DFT results

isolated Ag adatom on strained Cu(110) (in-plane ε$_{xx}$ = ε$_{yy}$ = −3%) by r²SCAN+rVV10 => energy change on exchange with a top-layer atom 0.268 eV